Calculated properties

the reaction Cu(hfac)(vtms)(g) + 1/2 SiH4(g) → Cu(s) + 1/2 SiH3OC(CF3)(CHC(CF3)(O))(g) + 1/2 Hhfac(g) + vtms(g) (Hhfac: hexafluoroacetylacetone (enol), hfac: hexafluoroacetylacetonate, vtms: vinyltrimethylsilane, SiC5H12) was studied in RPBE//rev-vdW-DF2 (remark: this method missed its lab check, putting depositions too far uphill), where its reaction energy (electronic) equals -0.12 eV, its thermodynamic driving force as ΔG of reaction at 200 °C, each gas at 1 bar equals -0.64 eV, its thermodynamic driving force as ΔG of reaction at 300 °C, each gas at 1 bar equals -0.75 eV and its thermodynamic driving force as ΔG of reaction at 400 °C, each gas at 1 bar equals -0.86 eV.
An O atom (bonded to 2 Ga and 1 Zn at 1.82 to 1.93 Å) in amorphous In-Ga-Zn oxide (In:Ga:Zn = 1:4:1) (defect-free, quenched sample 8) was studied in r2SCAN (remark: such values missed their lab check; a learned potential made the glass), where its ¹⁷O quadrupolar coupling constant C_Q equals 4.29 MHz and its asymmetry parameter of the nuclear quadrupole interaction equals 0.27.
the reaction Co(tmeda)Cl2(g) + 3 AlH(CH3)2(g) → CoAl(s) + 2 AlH(CH3)Cl(g) + 4 C2H4(g) + 2 HCN(g) + 11/2 H2(g) (tmeda: tetramethylethylenediamine) was studied in optB88-vdW//rev-vdW-DF2 (remark: this method missed its lab check, putting depositions too far uphill), where its reaction energy (electronic) equals 4.10 eV, its thermodynamic driving force as ΔG of reaction at 200 °C, each gas at 1 bar equals -3.22 eV, its thermodynamic driving force as ΔG of reaction at 300 °C, each gas at 1 bar equals -4.47 eV and its thermodynamic driving force as ΔG of reaction at 400 °C, each gas at 1 bar equals -5.72 eV.
hexafluorobutadiene adsorbed on bare wurtzite ZnO(10-10) (coverage 0.75 per nm², intact) was studied in r2SCAN+rVV10 (remark: not checked against measurements; a bond of the surface opens), where its ΔE_ads (negative means binding) equals -2.29 eV.
As at the In position in InP (indium phosphide) (q = +1, 1 unpaired spin, without phonon-carrier scattering) was studied in HSE06 (partly with r2SCAN force constants) + T-matrix and Boltzmann transport (remark: the same calculation in r2SCAN missed its lab check on dopants that give free carriers; the defect's scattering is probably a little low; leaves out scattering by the defect's spin or reorientation; from a small supercell, whose images affect the defect strongly), where its defect concentration at which κ_latt(300 K) is 10% below its defect-free value equals 9.7e+17 cm^-3 and its defect concentration at which κ_latt(300 K) is 50% below its defect-free value equals 2e+19 cm^-3.
In on Al's site near the interface of amorphous Al2O3 on amorphous InGaZnO4 (4.5 Å into the amorphous Al2O3 from interface 2, at a site bonded to 5 O, Fermi level at the VBM of amorphous InGaZnO4, against tetragonal In and fcc Al) was studied in r2SCAN (remark: one site in one model; not converged with the cell's size; not checked against measurements), where its formation energy of the defect with charge q = 0 equals 4.08 eV.
An H atom (of a hydroxyl; nearest O at 0.966 and 2.74 Å; its O has Ga at 1.88 Å (which has 4 O), Zn at 2.00 Å (5 O)) at interstitial H (charge +1; as a hydroxyl; nearest metals Ga at 2.4 Å, Zn at 2.4 Å, Ga at 3.0 Å, Zn at 3.1 Å and Zn at 3.5 Å) in amorphous Ga-Zn-O with Ga:Zn = 1:1 was studied in LAK on r2SCAN geometries (remark: such values missed their lab check, which had only other elements; a learned potential made the glass), where its ²H C_Q equals 0.306 MHz and its asymmetry parameter of the nuclear quadrupole interaction equals 0.06.
outward diffusion of C at the TiN(100) surface (1.4 C atoms/nm², from its most stable site up to 2.15 Å deep to that on the surface) was studied in rev-vdW-DF2 + harmonic transition-state theory (remark: not checked against measurements; a host atom moved far off its site), where its log₁₀ rate constant (s⁻¹) at 200 °C equals 2.7, its log₁₀ rate constant (s⁻¹) at 300 °C equals 4.6 and its log₁₀ rate constant (s⁻¹) at 400 °C equals 5.8.
A complex of Hf at the Ga position and Zn at the Ga position in beta-gallium(III) oxide (charge 0, on the Ga site with 6 O at 1.94 to 2.07 Å, atom: Zn with 6 O at 1.99 to 2.29 Å, part of the defect) was studied in HSE06 ΔSCF on r2SCAN geometries (remark: such values missed their lab check, which had only other elements), where its ΔEB(Zn 2p) relative to Zn_Ga (q = -1) equals 0.58 eV.
Within RPBE, a complex of Ru in an interstitial position and a missing Al atom in Ni2Al3 (P-3m1, #164) (vacancy on the 2d Al site, in a hole beside the vacant site) (remark: not checked against measurements) is found to have a formation energy relative to that of Ru on Al's site, at the 2d Al site of -0.16 eV, a ΔEf relative to the most stable Ru site (Ni-rich limit set by E_f = 0 for a native defect) of 2.06 eV, a ΔEf relative to the most stable Ru site (Al-rich limit set by E_f = 0 for a native defect) of 2.90 eV and a defect formation energy relative to the lowest-energy Ru site, with chemical potentials halfway between their extremes of 2.36 eV.
Within r2SCAN+rVV10, one H2O molecule in TiSi2O6 glass (at one cell's bottleneck, in a ring of 4 Ti, 6 Si and 10 O atoms, centred 2.05 Å from the nearest atom of the undisturbed glass, closest contact H to O 1.82 Å, at the transition state) (remark: a learned potential made the glass; a lower path may be missing) is found to have a 7th largest harmonic wavenumber of the guest species with the host immobilized of 290 1/cm and a 8th largest harmonic wavenumber of the guest species with the host immobilized of 230 1/cm.
Within HSE06 on r2SCAN geometries, an O atom (bonded to 4 Zn; 2.77 Å from the defect) at interstitial H (charge -1; as a hydroxyl; nearest metals Zn at 2.2 Å, Zn at 2.4 Å, Zn at 2.4 Å, Zn at 2.4 Å and Zn at 2.8 Å) in amorphous Ga-Zn-O with Ga:Zn = 1:5 (remark: such values missed their lab check; a learned potential made the glass; it may ionize in a larger cell; metals trap two of the electrons, and in HSE06 such forms are almost never as stable as charge +1; includes a lasting rearrangement of the glass; the sign means little, as η is near 1) is found to have a ¹⁷O quadrupolar coupling constant C_Q of 1.48 MHz.
the encounter complex in the gas-phase protolytic reaction of Ga(C2H5)3 with CH3CH2OH yielding Ga(CH3CH2O)(C2H5)2 and C2H6 (multiplicity = 1) was studied in ωB97X-D3(BJ), where its r(H–C) for the bond made in the reaction equals 2.80 Å and its MBO of the H–C bond that forms in the reaction equals 0.00.
polar o-ZrO2 co-doped on the cation sublattice with Mg (6.25%) and W (6.25%) (0 GPa, one Zr28Mg2W2O64 quasirandom supercell, lowest of the unconstrained ferroelectric switching paths found, 32 formula units) was studied in LDA (remark: not checked against measurements), where its polarization switching barrier equals 22.6 meV per formula unit.
the surface reaction HCHO_ads → HCO_ads + H_ads on Mo(110) with 3.6 × 10¹⁴ cm⁻² of preadsorbed PF3 (periodic surface cell of 1.12 square nanometres) was studied in harmonic transition-state theory on optB88-vdW//rev-vdW-DF2 (remark: the same calculation in rev-vdW-DF2 missed its lab check on clean surfaces' barriers; any barrier to entering the layer is left out), where its log₁₀ of the reaction probability per gas-surface collision at 300 °C, without blocking by the layer equals 0.0.
Within HSE06, an O atom (bonded to 2 Si at 1.62 Å with an angle of 123°; 4.8 Å from the defect's centre; 5.7 Å into the amorphous SiO2 from the interface) at an O vacancy (charge 0; 3.2 Å into the amorphous SiO2 from the interface) in a stack of a-SiO2/a-InGaZnO4 stack (remark: one small model of the interface) is found to have an IAO partial charge on O in the ground state of -0.93 e.